According to r2SCAN, the (311) surface of Ni2Pd7Sb (C2/m) has a workfunction of 4.82 eV.